{"compound": "the gas-phase reaction [BEtCl2]2 → 2 BEtCl2", "method": "ωB97M(2)//PBE0-D3(BJ)", "remark": "not checked against measurements; the dimer is a loose pair", "dissociation enthalpy ΔH at 298 K [kJ/mol]": 14.6}
{"compound": "a-InGaZnO4 (cooling rate 270 K/ps)", "system": "Ga atom (bonded to 4 O at 1.80 to 1.89 Å) (the lower in coupling of 2 such), sample 8, generated by quenching, no defect introduced", "method": "DFT (r2SCAN)", "remark": "such values missed their lab check; a learned potential made the glass", "C_Q(⁷¹Ga) [MHz]": -20.0, "EFG asymmetry parameter η": 0.57}
{"compound": "bare W(110)", "system": "reaction [C4H10O3P]H* + MoCl5 → [C4H10O3P]MoCl4* + HCl at a full inhibitor layer of butylphosphonic acid (bound by BuPO3H2 → PC4H10O3* + ½ H2; 5.4 per nm²), 1.48 nm² cell, gas at 10 Pa", "method": "transition-state theory on rev-vdW-DF2//r2SCAN+rVV10", "remark": "not checked against measurements; each molecule is taken to wait as the bound ion; from a constrained structure, not a true saddle; the adsorbed precursor is ionized, so this holds only at about one per cell; with estimated vibrations", "activation energy for reaction out of the adsorbed state from the Arrhenius equation at 400 °C [eV]": 2.75, "log10 of the rate constant from the adsorbed state in s⁻¹ at 400 °C": -9.2}
{"compound": "clean (0001) facet of Ru", "system": "reaction RuCp2 → C10H9Ru* + H* (by C-H scission; RuCp2 = bis(cyclopentadienyl)ruthenium) at a full inhibitor layer of pyridine (bound by pyridine → pyridine*; 2.5 per nm²), 1.57 nm² supercell", "method": "r2SCAN+rVV10", "remark": "the inhibitors move aside, over an unknown barrier", "r‡(C–H) for the reacting atoms [Å]": 1.46, "r‡(H–Ru) for the reacting atoms [Å]": 1.66, "r‡(C–Ru) for the reacting atoms [Å]": 2.09}
{"compound": "first intermediate in the aqueous cleavage of the Si-Si bond of Si(OH)-Si at a corner of a ten-atom cage cut from silicon and capped with H, as on a (111) face (a cluster model of silicon) by HF", "system": "3 further explicit waters, etchant at 1 mol/L, associative path; at this point: adduct", "method": "ωB97M-V/SMD//B3LYP-D4", "Si(central)–Si(leaving) Wiberg index": 0.77, "IAO net charge q(Si) of the central atom [e]": 0.78, "charge of the departing Si atom in the intrinsic atomic orbital basis [e]": 0.04, "bond order (Wiberg) of the new Si–F linkage": 0.33}
{"compound": "bare Mo(110)", "system": "reaction MoCl5 → MoCl5* (between the inhibitors) at a full inhibitor layer of butylamine (bound by BuNH2 → C4H10N* + ½ H2; 5.9 per nm²), less one molecule per cell,, 1.54 nm² cell, gas at 10 Pa", "method": "transition-state theory on rev-vdW-DF2//r2SCAN+rVV10", "remark": "not checked against measurements; from a constrained structure, not a true saddle; the adsorbed precursor is ionized, so this holds only at about one per cell; the top may be a constrained point on the way into the layer; with estimated vibrations", "log10 of the rate constant from the adsorbed state in s⁻¹ at 400 °C": 6.0}
{"compound": "reaction Ta((CH3)3CN)(N(CH3)2)3* → Ta((CH3)3CN)(N(CH3)2)2* + N(CH3)2* on N-terminated ε-TaN(10-11)", "method": "optB88-vdW//rev-vdW-DF2", "remark": "this method puts whole depositions too far uphill", "reaction energy relative to isolated adsorbed species, without coadsorbate interactions [eV]": -1.94}
{"compound": "the gas-phase dissociative electron attachment e⁻ + ZnMe(OPh) → Zn(OPh) + CH3⁻", "method": "r2SCAN-D4//ωB97X-D3(BJ)", "remark": "not checked against measurements", "thermochemical threshold at 0 K [eV]": 3.16}
{"compound": "the gas-phase silylation HfCl4 + Si2H6 → Hf(SiH3)Cl3 + SiH3Cl", "method": "transition-state theory with Eckart tunneling on CCSD(T)//ωB97X-D3(BJ)", "remark": "not checked against measurements; its basis overbinds saddles with such heavy atoms, so the barrier is probably too low", "decadic logarithm of the reaction rate constant in cm³ per molecule per second at 100 °C in the high-pressure limit": -37.2, "decadic logarithm of the reaction rate constant in cm³ per molecule per second at 200 °C in the high-pressure limit": -32.3, "decadic logarithm of the reaction rate constant in cm³ per molecule per second at 300 °C in the high-pressure limit": -29.1, "decadic logarithm of the reaction rate constant in cm³ per molecule per second at 400 °C in the high-pressure limit": -26.8}
{"compound": "amorphous In-Ga-Zn oxide (In:Ga:Zn = 5:1:3)", "system": "O atom (bonded to 2 In and 2 Zn; 3.79 Å from the defect) at an O vacancy (charge +2; the missing O was bonded to 1 Ga and 2 Zn; nearest metals Zn at 2.4 Å, Ga at 2.5 Å, Zn at 2.7 Å, Zn at 3.0 Å and Zn at 3.4 Å)", "method": "HSE06 on r2SCAN geometries", "remark": "such values missed their lab check; a learned potential made the glass; includes a lasting rearrangement of the glass; the sign means little, as η is near 1", "¹⁷O quadrupolar coupling constant C_Q [MHz]": -1.14}
{"compound": "perovskite CaTiO3:Y,Al (4 Y_Ca + 4 Al_Ti per 8 f.u.)", "system": "one SQS supercell relaxed to zero stress, P1 symmetry, pseudocubic a ≤ b ≤ c", "method": "r2SCAN+rVV10", "remark": "not checked against measurements; the perovskite cell's tilts and polarity may come from its cation order", "mean octahedron–anion–octahedron bond angle [°]": 153.1, "maximum lattice angle deviation from 90° [°]": 1.4}
{"compound": "SiHCl2 adsorbed on the (10-12) facet of NbSi2 with Si as the terminating layer", "method": "rev-vdW-DF2", "q_ads (Bader) [e]": -0.42, "adsorption-induced work function shift Δφ for a surface area of 1.53 nm² per adsorbate [eV]": 0.07, "highest harmonic vibrational frequency of the adsorbate [cm⁻¹]": 1519}
{"compound": "amorphous mixed oxide of indium, gallium and zinc in the atomic proportions 1:3:2", "system": "O atom (of those within 4 Å) whose 1s level changes most at an O vacancy (charge 0)", "method": "HSE06 on r2SCAN geometries", "remark": "such values missed their lab check; a learned potential made the glass", "¹⁷O C_Q magnitude (mean of 18 sites) [MHz]": 4.55, "minimum absolute nuclear quadrupole coupling constant C_Q of oxygen-17 among 18 sites [MHz]": 1.67, "¹⁷O NMR quadrupolar coupling magnitude abs(C_Q), highest of 18 sites [MHz]": 6.31, "site-to-site variation in the absolute ¹⁷O quadrupole coupling constant C_Q (1σ, 18 sites) [MHz]": 1.36, "site-averaged magnitude of C_Q for ¹⁷O coordinated to 2 Ga and 1 Zn (4 sites) [MHz]": 5.21, "site-averaged magnitude of C_Q for ¹⁷O coordinated to 1 Ga and 3 Zn (3 sites) [MHz]": 3.46}
{"compound": "Al-site In near the a-Al2O3/a-InGaZnO4 interface", "system": "0.2 Å from interface 1 in a-InGaZnO4, coordinated by 5 O", "method": "hybrid DFT (HSE06)", "remark": "one site in one model; this method missed its lab check", "defect effective U parameter centered on charge state +1 [eV]": -0.77}
{"compound": "electron-attachment-induced cleavage of vapor-phase PO2I into neutral PO2 and the atomic iodine anion", "method": "B2GP-PLYP-D3(BJ)//ωB97X-D3(BJ)", "remark": "not checked against measurements", "thermochemical threshold at 0 K [eV]": -0.77}
{"compound": "hydroxylated β-Ga2O3 substrate, (010) face, OH site density 5.8 nm^-2 (terminal) and 5.8 nm^-2 (bridging)", "system": "reaction O-H* + Sn(tBu)(NMe2)3 → O-Sn(tBu)(NMe2)2* + HNMe2 (first ligand exchange), 1.37 nm² surface cell", "method": "HSE06-D3(BJ)//r2SCAN+rVV10", "remark": "r2SCAN+rVV10 missed its lab check on barriers; other bonds change too", "E_a from the adsorbed state [eV]": 0.17, "E_TS − E(separated reactants) [eV]": -1.23, "energy barrier of the reverse surface reaction, from adsorbed products [eV]": 0.09}